compound; symmetry; system; method; remark; result
Si; -; Pt_Si-Hᵢ, charge 0, spin 1/2, about Cs symmetry, nucleus: Si with 4 Si at 2.35 to 2.36 Å, 3.95 Å from the atom with the most spin, mean of 2 alike; HSE06; the isotropic part lacks core polarization; "²⁹Si isotropic hyperfine coupling constant -15.9 MHz; anisotropic ²⁹Si hyperfine constant b (A∥ = a + 2b) -3.02 MHz"
reaction Rh(C2H4)2Cp(g) + 23/2 H2(g) → Rh(s) + 9 CH4(g); -; -; r2SCAN+rVV10//rev-vdW-DF2; this method missed its lab check, putting depositions too far uphill; "electronic energy of reaction -11.52 eV; Gibbs reaction energy at 200 °C, all gases at 1 bar each -8.21 eV; Gibbs reaction energy at 300 °C, all gases at 1 bar each -7.87 eV; Gibbs reaction energy at 400 °C, all gases at 1 bar each -7.50 eV"
the reaction MoO(OH)Br2* → MoOBr2* + OH* on Mo(321); -; -; rev-vdW-DF2; "this method puts whole depositions too far uphill; a pose with a barely broken bond is lower"; reaction energy with each species adsorbed separately -0.51 eV
β-Ga₂O₃; C2/m; Oᵢ-Oᵢ, charge -1, spin 1/2, about Ci symmetry, nucleus: O with 3 Ga at 1.84 to 1.96 Å, 2.52 Å from the atom with the most spin, mean of 2 alike; PBEsol on HSE06 geometries; this charge is never the stable one; "¹⁷O A_iso -10.4 MHz; electron–nuclear dipolar coupling constant T for ¹⁷O (A∥ = A_iso + 2T) -4.08 MHz; nuclear quadrupole coupling constant of ¹⁷O 5.44 MHz; spin-up minus spin-down electron count in the atom's Voronoi cell 0.023 electrons"
amorphous SiO2 with 4.1 OH per nm²; -; "tricarbonyl(1,3-cyclohexadiene)ruthenium adsorbed on a full inhibitor layer of bis(dimethylamino)dimethylsilane (bound by SiMe2(NMe2)2 + H* → SiC4H12N* + C2H7N; 2.1 per nm²), 1.45 nm² cell"; transition-state theory on ωB97M-V//r2SCAN+rVV10; "not checked against measurements; one patch of a glass that a learned potential made; the slab has a lower form; with estimated vibrations"; "Arrhenius activation energy of molecular desorption at 250 °C 0.70 eV; log10 of the rate coefficient for molecular desorption in s⁻¹ at 150 °C 9.7; log10 of the rate coefficient for molecular desorption in s⁻¹ at 250 °C 11.3; log10 of the rate coefficient for molecular desorption in s⁻¹ at 350 °C 12.4"
proton dissociation step [Pd(OH)₂(H₂O)₄]^2+ <=> [Pd(OH)₃(H₂O)₃]^+ + H^+ in water; -; -; PBE0-D3(BJ)/SMD//B3LYP-D4 with 12 explicit outer waters; "the same calculation in ωB97M-V/SMD missed its lab check; the method's mean absolute error on like measurements is 2.2 log units; a structure keeps a stray imaginary mode"; dissociation constant (pKa, 25 °C) -1.3
SiMe3Cl adsorbed on bare α-Al2O3(0001); -; coverage 0.73 × 10¹⁴ cm⁻², molecular state; r2SCAN+rVV10; at best metastable, as a reacted form is lower in r2SCAN+rVV10; "shortest bond from adsorbate Cl to surface Al 2.36 Å; largest Si-Cl bond length change upon adsorption 0.088 Å; largest Si-C bond length change upon adsorption -0.017 Å"
amorphous InGaZnO4 of low density (5.24 g/cm³); -; O atom (bonded to 2 In and 2 Zn at 1.90 to 2.23 Å), defect-free, quenched sample 5; HSE06 on r2SCAN geometries; "such values missed their lab check; a learned potential made the glass"; ¹⁷O quadrupole coupling constant (C_Q) 4.45 MHz
AlN; -; Hᵢ center, q = +1, w/o free-carrier scattering, directional avg.; r2SCAN + T-matrix and Boltzmann transport; "this method missed its lab check on dopants that give free carriers; the defect's scattering is probably a little low; rough, as an atom is too loosely held to be harmonic"; "lattice thermal conductivity κ_L (300 K, 1e17 defects/cm³) 342 W/(m·K); lattice thermal conductivity at room temperature for a defect concentration of 1 × 10¹⁸ cm⁻³ 327 W/(m·K); lattice thermal conductivity at room temperature for a defect concentration of 1 × 10¹⁹ cm⁻³ 264 W/(m·K); lattice heat conductivity for 1 × 10²⁰ defects per cubic centimetre at room temperature 136 W/(m·K); κ_lat(300 K) at a defect concentration of 1×10²¹ cm⁻³ 48.1 W/(m·K)"
hydrogenated amorphous silicon nitride (SiN:H) with 20% H (modelled as Si44N62H26); -; reaction Si-H + H2O → Si-OH + H2 of one molecule with one Si-H bond, at one 1.48 Å bond picked for a low product, with the attacked Si bonded to 1 H and 3 N, and the leaving H to 1 Si; rev-vdW-DF2 on r2SCAN+rVV10 geometries; "barely checked against measurements; the glass is a bond-switching model; probably about 0.2 eV too low, to judge by coupled cluster on molecules"; "TS energy (relative to the isolated molecule and bare glass) 1.20 eV; E_TS − E(lowest state of the molecule beside the bond) 1.85 eV"
tetragonal (P42/nmc) ZrO2 with Lu on 18.8% of the cation sites and compensating vacancies on 4.69% of the O sites; -; stress-free, one quasi-random Zr26Lu6O61 cell; HSE06; "not checked against measurements; the tetragonal cell is distorted, and is tetragonal only on average; nearer to cubic than to tetragonal"; computed E_g (counting any defect levels) 5.48 eV
Si(001)/SiO₂ interface, model 3; -; Si dangling bond (backed by three Si, a centre of the Pb family) with P in place of the Si near the interface, at a depth of 0.9 Å in the Si from interface 1; r2SCAN; "one site in one model; not checked against measurements"; passivation reaction energy (negative if exothermic) exchanging atoms with black P and Si (Fermi level at mid-gap of Si) -1.61 eV
stack of HfO₂ (monoclinic, (010) orientation) between TiN(001) electrodes with its oxygen content raised by 7.5 atoms/nm²; -; "O atom (bonded to 4 Hf at 2.06 to 2.81 Å; 4.6 Å into the monoclinic HfO2(010) from the electrode's outer plane) in a stack"; r2SCAN ΔSCF; "atoms' shifts narrowly missed their lab check; one small model of the interface; the shift's zero is unsure by a few tenths of an eV"; O 1s peak shift towards higher binding energy from the average position in monoclinic HfO₂(010) at 3 to 5.5 Å from the metal surface -0.03 eV
reaction RuF4* → RuF3* + F* on Al-terminated RuAl(100) precovered with 5.6 CH3 per nm²; -; A = 1.07 nm²; r2SCAN+rVV10//rev-vdW-DF2; "this method puts whole depositions too far uphill; the layer rearranges into a higher form than its reference, and a lower one may exist"; reaction energy with each species adsorbed separately -1.18 eV
otherwise H-terminated 4H-SiC(000-1) with bilayer steps; -; "reaction PH3(g) → PH2* + H* (dissociative adsorption; PH2 goes to the Si atom and H to the C atom) at an atom of a step's edge and the lower terrace's nearest (bare Si and bare C), surface supercell of 2.62 nm²"; rev-vdW-DF2//r2SCAN+rVV10; not checked against measurements; "reactant adsorption energy (negative if bound) -1.34 eV; reaction energy relative to the separated reactants -3.56 eV"
amorphous In-Zn oxide (In:Zn = 1:3); -; "Zn atom (neighbours O at 1.97, 1.98 and 2.03 Å; H at 1.68 Å; nearest metal Zn at 2.91 Å; 1.68 Å from the defect) at an O vacancy holding one H (charge +1; as H on metal; the missing O was bonded to 1 In and 3 Zn; nearest metals Zn at 2.0 Å, Zn at 2.0 Å, In at 2.4 Å, Zn at 2.4 Å and Zn at 3.2 Å)"; r2SCAN ΔSCF; "not checked against measurements; a learned potential made the glass; without the cell's charged background, about 0.2 eV higher per unit of positive charge"; core-electron binding energy shift ΔCEBE of Zn 2p from the Zn mean in the defect-free film 0.41 eV
zinc blende BAs; -; Sb_B center; G₀W₀@r2SCAN + r2SCAN relaxation energies; "not converged with the cell's size; not checked against measurements"; (+/0) charge transition level above the VBM 1.56 eV
CHCHCCCHCHC adsorbed on Ir(211); -; -; rev-vdW-DF2; -; "shortest C–Ir bond length between adsorbate and surface 1.91 Å; maximum C–C bond distance in the adsorbate 1.48 Å"
a-InGaZnO (In:Ga:Zn = 3:1:2); -; "Ga atom (bonded to 4 O; 3.37 Å from the defect) at interstitial H (charge +1; as a hydroxyl; nearest metals Zn at 2.4 Å, In at 2.7 Å, In at 2.7 Å, In at 2.7 Å and Ga at 3.4 Å)"; HSE06 on r2SCAN geometries; "such values missed their lab check; a learned potential made the glass"; ⁷¹Ga C_Q -13.4 MHz
the gas-phase dissociative electron attachment e⁻ + PF2Cl → PF2 + Cl⁻; -; -; CCSD(T)//ωB97X-D3(BJ); not checked against measurements; thermochemical reaction threshold ΔE(0 K) 0.14 eV
bare W(110); -; "reaction [C4H10O3P]H* + HfCp(NMe2)3 → [C4H10O3P]Hf(C5H5)(NMe2)2* + HNMe2 (HfCp(NMe2)3 = (cyclopentadienyl)tris(dimethylamido)hafnium) at a full inhibitor layer of butylphosphonic acid (bound by BuPO3H2 → PC4H10O3* + ½ H2; 5.4 per nm²), 1.48 nm² cell"; r2SCAN+rVV10; "not checked against measurements; from a constrained structure, not a true saddle"; "transition-state energy referenced to the reactants at infinite separation 5.51 eV; activation barrier from the adsorbed state 6.20 eV"
rutile SnO₂; P4₂/mnm; Oᵢ center, ground-state structure at each charge state q; DD-r2SCAN; not checked against measurements; "(2+/+) charge transition level above the VBM 0.70 eV; dε(+2/+1)/dP, referenced to the VBM 5 meV/GPa; d(E_C − E_T)/dp, +2/+1 level 48 meV/GPa"
Ta5 adsorbed on single-layer 1T-HfS₂; -; minimum-energy configuration found, non-reacted with the surface; rev-vdW-DF2; the same calculation in r2SCAN+rVV10 missed its lab check; "average adatom–adatom binding energy per atom of the cluster, isolated-adatom reference (positive = attractive) 0.60 eV; energy per atom above the bulk-metal reference 2.19 eV; cohesive energy per atom of the adsorbed cluster, including its bonding to the surface, vs. free atoms (positive = bound) 6.07 eV"
monoclinic ZrO₂; P2₁/c; Oᵢ-Oᵢ, ground-state structure at each charge state q; HSE06; not checked against measurements; "change in charged-state formation energy at E_F = VBM, q = +2, hydrostatic ΔV/V = -1.5% 161 meV; change in charged-state formation energy at E_F = VBM, q = +2, hydrostatic ΔV/V = +1.5% -178 meV; formation energy at -2% (001) biaxial strain relative to the unstrained crystal, charge state +2, Fermi level at the valence band maximum 135 meV; formation energy at +2% (001) biaxial strain relative to the unstrained crystal, charge state +2, Fermi level at the valence band maximum -144 meV; formation energy relative to the unstrained crystal at -1% strain under [100] uniaxial stress, charge +2, Fermi energy at the valence band edge 3 meV; formation energy relative to the unstrained crystal at +1% strain under [100] uniaxial stress, charge +2, Fermi energy at the valence band edge -5 meV"